{"compound": "Sr4BiAsN", "space_group": "Cmcm, No. 63", "method": "r2SCAN+rVV10", "density of states at the Fermi level with spin-orbit coupling [per eV per atom]": 0.55}
{"compound": "Co2NiAl", "space_group": "I-4m2, No. 119", "method": "r2SCAN meta-GGA", "m(Ni) [μ_B]": 0.54, "m(Al) [μ_B]": -0.04}
{"compound": "MgNiMoO(PO4)2", "space_group": "Pnma, No. 62", "method": "r2SCAN+U shifted to the HSE06 gap", "a-axis refractive index at 589 nm": 1.90, "n_b(589 nm)": 1.92, "real part of the refractive index for E ∥ c at 589 nm": 1.94}
{"compound": "Ba3Al2(HPO3)6", "space_group": "R-3", "method": "r2SCAN shifted to the HSE06 gap", "refractive index at 589 nm (E ⊥ c)": 1.66, "real part of the refractive index for E ∥ c at 589 nm": 1.65}